r2SCAN run on HgBi2 [P-3m1], (11-20) surface, 9.0 Å film finished: surface energy = 0.3 J/m2
optB86b-vdW run on TaNi3 [P63/mmc], (10-10) surface, 8.8 Å film (remark: doubtful: it includes the strain energy of another functional's geometry) finished: surface energy = 2.7 J/m2
r2SCAN run on LiTaCoGa [F4̄3m], (110)-oriented surface, 8.3 Å thick finished: surface energy = 2.2 J/m2
HISS run on Mg2AuAg [Fm-3m], (110) surface, 18.5 Å film (remark: doubtful: it includes the strain energy of another functional's geometry) finished: surface energy = 0.9 J/m2
SevenNet-l3i5 (machine-learned potential) run on Ca2MgPd2 [Immm], (100) surface, 8.6 Å film finished: surface energy = 0.6 J/m2
HSE06 run on Li₂IrSi₃ [P6₃/mmc], (101̄0)-oriented surface, 8.6 Å thick (remark: doubtful: it includes the strain energy of another functional's geometry) finished: surface energy = 1.0 J/m2
r2SCAN+SOC run on Sc₃Pt₂In [P4/mmm], (101)-oriented surface, 12.6 Å thick (remark: doubtful: it includes the strain energy of another functional's geometry) finished: surface energy = 1.5 J/m2
OFR2 run on SrRh2As2 [I4/mmm], (101) surface, 19.1 Å film (remark: doubtful: it includes the strain energy of another functional's geometry) finished: surface energy = 0.9 J/m2
r2SCAN run on RhPd₅ [P4/mmm], (110)-oriented surface, 5.8 Å thick finished: surface energy = 1.9 J/m2
r2SCAN+D3(BJ) run on CdGeN₂ [I4̄2d], (110)-oriented surface, 8.6 Å thick finished: surface energy = 1.9 J/m2
HSEsol run on BaAg₂BiAs [P4/nmm], (100)-oriented surface, 4.7 Å thick (remark: doubtful: it includes the strain energy of another functional's geometry) finished: surface energy = 0.7 J/m2
r2SCAN run on Ta₅Cu [C2/m], (110)-oriented surface, 12.8 Å thick finished: surface energy = 2.8 J/m2
r2SCAN run on V4Ru4Ir5 [I4/m], (100) surface, 9.7 Å film (remark: doubtful: it includes the strain energy of another functional's geometry) finished: surface energy = 3.3 J/m2
PBEsol run on Hf₄Se [I4̄2d], (100)-oriented surface, 12.4 Å thick finished: surface energy = 1.7 J/m2
MACE-MPA-0 (machine-learned potential) run on W₂RuNi [I4/mmm], (100)-oriented surface, 5.7 Å thick finished: surface energy = 3.1 J/m2
PBEsol run on LaZn2In [Pmma], (001) surface, 23.0 Å film finished: surface energy = 0.7 J/m2